ωB97M-V//ωB97X-D3(BJ) gives the gas-phase dissociation Hf(OMe)4(NHMe2)⁺ (in loosely held pieces) → Hf(OMe)3(NHMe2) + OCH3⁺ (rearranged) (remark: not checked against measurements; DFT may falsely share the charge between the ion's pieces) a dissociation energy at 0 K of 4.48 eV.
ωB97M-V//ωB97X-D3(BJ) predicts that the Ti + OH⁻ dissociation channel of gaseous Ti(OH)⁻ (remark: not checked against measurements; a ground state's spin is unsure) has a dissociation energy at 0 K of 3.46 eV.
ωB97M-V//ωB97X-D3(BJ) gives the gas-phase dissociation MoOCl(OtBu)⁻ → MoO(OtBu) + Cl⁻ (remark: not checked against measurements) a dissociation energy at 0 K of 2.39 eV.
ωB97M-V//ωB97X-D3(BJ) gives the gas-phase dissociation Nb(OEt)5⁻ → Nb(OEt)4⁻ + OEt (remark: not checked against measurements; a structure keeps a stray imaginary mode) a dissociation energy at 0 K of 3.85 eV.